Computed values

r²SCAN+rVV10 run on WCl5/Ge(100)-(2×1)-Cl (one Cl bonded to each dimer atom), intact molecule, surface coverage 0.78 nm^-2 finished: energy cost of deforming the surface to its adsorbed geometry = 0.37 eV, adsorbate distortion energy = 0.42 eV, adsorbate-surface interaction energy E_int at the adsorbed geometry = -1.19 eV, nonlocal correlation contribution to the adsorption energy (dispersion) = -0.52 eV, change in zero-point energy upon adsorption = 0.02 eV, maximum harmonic frequency of the adsorbate = 406 cm⁻¹
r²SCAN+rVV10 run on AlN(10-10), with one OH on each top Al and one H on each top N, band of the torsion of OH bonded to Al (one mode per cell) at the reacting site after the step O-H* + SiMe3(NMe2) → O-SiMe3* + HNMe2, 0.9 nm² cell (remark: the product may have lower forms; less sure, as it couples to atoms that were held) finished: harm. freq. = 578 cm⁻¹, harmonic freq. (deuterated, H → D) = 417 cm⁻¹
TASK on r²SCAN+rVV10 geometries run on 2H-MoTe2 (P63/mmc) with S on 1% of the Te sites (2.6×10²⁰ cm⁻³), bulk layered crystal, periodic array of neutral dopants, at the undoped r2SCAN+rVV10 lattice, no spin-orbit coupling (remark: not checked against measurements) finished: undoped-host energy of the K conduction-band valley measured from the conduction band minimum = 0.026 eV, doping-induced change in the energy of the K electron valley above the conduction band edge = -0.018 eV, valence-band maximum minus the K valence-valley energy, undoped host = 0.038 eV, variation with doping of the valence-band valley depth at K below the VB maximum = 0.015 eV
r²SCAN ΔSCF run on 4H-SiC (P63mc), Al on Si's site next to Cl on C's site, 4H polytype, charge 0, on the Si site with 4 C at 1.89 to 1.90 Å and the C site with 4 Si at 1.88 to 1.90 Å, atom: Si with 3 C at 1.85 Å and 3 Si at 2.48 to 2.50 Å, 2.6 Å from the defect (remark: such values missed their lab check; the frozen core may make Si's shifts 10 to 20% too large) finished: ΔE_B(Si 2p) relative to the same site in the perfect lattice = -1.15 eV, Si 2p XPS chemical shift vs. the mean of all silicon sites in the defect-free crystal = -1.17 eV, Si 2p BE shift due to initial-state effects, relative to the same lattice site in the pristine bulk = -0.62 eV, screening contribution to the Si 2p binding-energy shift with respect to the corresponding site in the pristine crystal = -0.53 eV
rev-vdW-DF2 run on CH2OH adsorbed on Mo(321) precovered with 6.3 Br per nm², 1.11 nm² cell (remark: this method missed its lab check on clean surfaces; the layer rearranges into a higher form than its reference, and a lower one may exist) finished: ΔE_f (vs. CH4(g), H2O(g), H2(g)) = 1.14 eV, shift in adsorption energy vs. the clean surface (positive if weaker) = 0.84 eV
HSE06 on r²SCAN geometries run on iodine-doped R3m InGaZnO4 with a dopant concentration of 1.4×10²¹ cm⁻³ (2.78% of the oxygen sites), Ga–Zn layer-segregated crystal, periodically repeated neutral dopant, site next to 1 Ga and 3 Zn, fixed undoped r2SCAN cell, no spin–orbit coupling (remark: not checked against measurements) finished: electron Fermi energy referenced to the conduction band edge = 1.373 eV
r²SCAN ΔSCF run on amorphous In-Zn oxide (In:Zn = 1:2), metal atom (of those within 4 Å) whose 1s level changes most at interstitial H (charge +1) (remark: not checked against measurements; a learned potential made the glass; without the cell's charged background, about 0.2 eV higher per unit of positive charge; some sites include a lasting rearrangement of the glass) finished: average In 3d chemical shift at 6 indium sites from the mean indium binding energy in the defect-free film = 0.19 eV, min. ΔBE(In 3d) (6 In sites, vs. mean In BE of the defect-free film) = -0.02 eV, In 3d core-level binding energy shift relative to the In average in the defect-free film (maximum over 6 sites where the atom is In) = 0.46 eV
GGA-PBEsol run on bare Ir(111), band of the Hf-Cl stretch of Cl bonded to Hf (2 modes per cell) at the reacting site after the step HfCl4 → HfCl3* + Cl*, 1.0 nm² cell (remark: not checked against measurements; the product may have lower forms) finished: IR intensity per cell from the dynamic dipole normal to the surface = 23 km/mol
r²SCAN+rVV10 run on one Ar atom on free-standing monolayer 1H-WS2 with a vacancy of one W and three of its S neighbours (cut from the upper face) (remark: r2SCAN+rVV10 missed its lab check on the few such cases measured; the defect has reconstructed, with an atom moved to another site) finished: relative energy of the membrane-crossing TS (free gas + sheet = 0) = 4.02 eV, upper-side physisorption energy E_ads, negative for binding = -0.160 eV, intrapore well energy relative to the isolated guest = -0.147 eV, permeation barrier measured from the upper-side physisorbed state = 4.18 eV, overall permeation barrier measured from the well inside the opening = 4.17 eV
HISS + one-dimensional multiphonon theory with HSE06 coupling run on rutile TiO2, substitutional Os on the Ti site (Os_{Ti}), total magnetic moment 2 μB for q = +2 and 3 μB for q = +1 (remark: the carrier changes its orbital on the way; depends on the cell's size; other routes probably dominate; depends on where the coupling is taken; such values missed their lab check badly, and real capture can be far faster) finished: electron capture cross section by direct multiphonon emission at 300 K for the defect in charge state +2 = 4e-24 cm²
RPBE//r²SCAN+rVV10 run on (2×1) Si(100) with one chlorine atom chemisorbed on each atom of the surface dimers, etch step (*Si)2(*SiCl)Si• + Cl2(g) → (*Si)2(*SiCl)SiCl + Cl(g) (the dangling bond taking Cl from Cl2), 1.18 nm² slab model (remark: not checked against measurements; a state is metallic, and so sensitive to the k-mesh; the by-product is still bonded; without the halogen atom's spin-orbit coupling) finished: energy change on forming the adsorbed products from the separated reactants = -1.67 eV
HSE06 ΔSCF on r²SCAN+rVV10 geometries run on hydroxylated hexagonal La2O3(0001) (10.0 OH/nm²), C atom (in C3H9Si; bonded to 3 H and Si; one of 3 alike) of reacted SiMe3Cl (split into C3H9Si (on O) and Cl (on La)), coverage = 0.83/nm2 (remark: not checked against measurements; one of several forms of this termination; the surface is metastable, as it has a lower form; other products may be lower; a little less sure, as it converged slowly) finished: C 1s XPS chemical shift vs. C bonded to 3 H and one Si in gas-phase TMCS = -2.29 eV
DD-PBE0 on HSE06 geometries run on monoclinic ZrO2, complex formed by substitutional Hf on the Zr site and substitutional Ti on the Zr site (Hf_{Zr}–Ti_{Zr}), charge -1, spin 1/2, about C1 symmetry, nucleus: Hf with 7 O at 2.07 to 2.26 Å, part of the defect, 3.43 Å from the atom with the most spin finished: Voronoi spin population of the atom = 0.000 electrons
harmonic transition-state theory on optB88-vdW//rev-vdW-DF2 run on reaction Ru(PhEt)(chd)* → Ru(cyclo[C(CH2CH2)CHCHCHCHCH])(chd)* + H* on Ru(10-15) precovered with 11.8 H per nm², 1.69 nm² cell, PhEt: ethylbenzene, chd: 1,3-cyclohexadiene (remark: the same calculation in rev-vdW-DF2 missed its lab check on clean surfaces' barriers; any barrier to entering the layer is left out; may be too fast, as any rise to the separated fragments isn't counted) finished: log10 of the reactive sticking probability at 300 °C, assuming no blocking by the layer = 0.0
r²SCAN+rVV10 run on amorphous-phase Al2SiO5, one Ne atom, most stable location in one simulation box, center-to-nearest-atom distance in undisturbed glass: 2.49 Å, shortest contact: Ne···O 2.69 Å (remark: not checked against measurements; a learned potential made the glass; bonds of the glass change; counted from a lower form of the glass) finished: solution energy (relative to the free gas, negative if bound) = 0.01 eV, zero-point energy (ZPE) contribution to the energy of solution = 0.03 eV
r²SCAN on HSE06 geometries run on cubic Y2O3 (Ia-3), Ge on Y's site next to N on O's site, charge -1, spin 1/2, on the Y site with 6 O at a mean 2.28 Å, about C1 symmetry, nucleus: O with 1 Ge at 1.95 Å and 3 Y at 2.31 to 2.48 Å, 1.95 Å from the atom with the most spin (remark: this charge is never the stable one; in a test radical the isotropic part was over 25% off the all-electron value) finished: isotropic hyperfine interaction with the oxygen-17 nucleus = -81.4 MHz, ¹⁷O anisotropic HFCC A_aniso (A∥ = A_iso + 2A_aniso) = -15.1 MHz